Simulation summary

PET-OMat-S (machine-learned potential) run on Fe6CoPtNi4 (Amm2) finished: lowest zone-center optical phonon frequency (negative if imaginary) = 88.69 1/cm
MACE-MPA-0 (machine-learned potential) run on SbB₃N₂P₂ (No. 156) (remark: doubtful: it relaxed to a cell whose proportions differ from the given one's by over 8%) finished: lowest zone-center optical phonon frequency (negative if imaginary) = 51.98 1/cm
PET-MAD-S 1.6 (machine-learned potential) run on La₄Zn₂In (No. 166) finished: lowest zone-center optical phonon frequency (negative if imaginary) = 37.64 1/cm
DFT-PBEsol run on Rb₃K₂LiBi₂ (No. 166) finished: lowest zone-center optical phonon frequency (negative if imaginary) = 28.30 1/cm
PET-OMat-S (machine-learned potential) run on MgNi₅Al₂ (No. 139) finished: lowest zone-center optical phonon frequency (negative if imaginary) = 160.6 1/cm
PET-OMat-S (machine-learned potential) run on Ti₄CoAl₃ (No. 8) finished: lowest zone-center optical phonon frequency (negative if imaginary) = 92.39 1/cm
PET-OMat-S (machine-learned potential) run on Hf₂NbSb (No. 123) finished: lowest zone-center optical phonon frequency (negative if imaginary) = 94.21 1/cm
SevenNet-l3i5 (machine-learned potential) run on Mo3Mn2 (P4/mmm) finished: lowest zone-center optical phonon frequency (negative if imaginary) = 70.54 1/cm
SevenNet-0 (machine-learned potential) run on GdNiSi (No. 109) finished: lowest zone-center optical phonon frequency (negative if imaginary) = 75.10 1/cm
DFT (r2SCAN) run on Ba₃Au₂P₄ (No. 12) finished: lowest zone-center optical phonon frequency (negative if imaginary) = 45.78 1/cm
PET-OMat-S (machine-learned potential) run on Pb2GeSiP4 (I-4) finished: lowest zone-center optical phonon frequency (negative if imaginary) = 39.61 1/cm
SevenNet-0 (machine-learned potential) run on HfMoFe (No. 74) finished: lowest zone-center optical phonon frequency (negative if imaginary) = 79.15 1/cm
DFT-PBEsol run on Pd2CuSn (P4/mmm) finished: lowest zone-center optical phonon frequency (negative if imaginary) = 89.87 1/cm
SevenNet-0 (machine-learned potential) run on Y₃PtZn₂ (No. 164) finished: lowest zone-center optical phonon frequency (negative if imaginary) = 58.01 1/cm
MACE-MPA-0 (machine-learned potential) run on Sr2TiBiSe6 (R-3) finished: lowest zone-center optical phonon frequency (negative if imaginary) = -72.82 1/cm
MACE-MPA-0 (machine-learned potential) run on Fe3Pt2Ni (C2/m) finished: lowest zone-center optical phonon frequency (negative if imaginary) = 66.05 1/cm
SevenNet-0 (machine-learned potential) run on Ag4CuAl3 (P2/m) finished: lowest zone-center optical phonon frequency (negative if imaginary) = 15.53 1/cm
DFT-PBEsol run on hexagonal Li₃Sb (No. 194), +2.4% biaxial strain in the (0001) plane finished: lowest zone-center optical phonon frequency (negative if imaginary) = 49.83 1/cm, relative permittivity εr (electronic contribution, averaged over directions) = 8.372, n_avg (long-wavelength limit, mean over directions) = 2.893
DFT-PBEsol run on SrMg₂Cd₂ (No. 139) finished: lowest zone-center optical phonon frequency (negative if imaginary) = 71.47 1/cm
hybrid DFT (HSE06) run on Hf₂CSb (No. 194) finished: lowest zone-center optical phonon frequency (negative if imaginary) = 59.73 1/cm
SevenNet-l3i5+D3(BJ) (machine-learned potential) run on CO₂ (No. 205), at 4 GPa finished: lowest zone-center optical phonon frequency (negative if imaginary) = 57.13 1/cm
PET-OMat-S (machine-learned potential) run on Ru₆PtNi₂ (No. 164) finished: lowest zone-center optical phonon frequency (negative if imaginary) = 45.37 1/cm
SevenNet-0 (machine-learned potential) run on Nb2Fe3Mo (R-3m) finished: lowest zone-center optical phonon frequency (negative if imaginary) = 86.41 1/cm
DFT-PBEsol run on BaPdMnGa (No. 160) finished: lowest zone-center optical phonon frequency (negative if imaginary) = 49.47 1/cm
MACE-MPA-0 (machine-learned potential) run on Pb₃TaSn₂O₉ (No. 164) finished: lowest zone-center optical phonon frequency (negative if imaginary) = -69.11 1/cm
MACE-MPA-0 (machine-learned potential) run on W₂MoRh (No. 166) finished: lowest zone-center optical phonon frequency (negative if imaginary) = -47.90 1/cm
PET-OMat-S (machine-learned potential) run on TiTa2CrN4 (R3m) finished: lowest zone-center optical phonon frequency (negative if imaginary) = 89.49 1/cm
DFT (LDA) run on wurtzite InN finished: lowest zone-center optical phonon frequency (negative if imaginary) = 84.98 1/cm
SevenNet-l3i5 (machine-learned potential) run on Sc₅PSe₄ (No. 87) finished: lowest zone-center optical phonon frequency (negative if imaginary) = 73.84 1/cm
EAM (force field) run on MoPtPdCu (No. 216) finished: lowest zone-center optical phonon frequency (negative if imaginary) = 119.5 1/cm
DFT-PBEsol run on VNi₂Al (No. 123), -2% biaxial strain in the (001) plane finished: lowest zone-center optical phonon frequency (negative if imaginary) = 164.4 1/cm
MACE-MPA-0 (machine-learned potential) run on ZnAl₄As₄Se (No. 160) finished: lowest zone-center optical phonon frequency (negative if imaginary) = 47.01 1/cm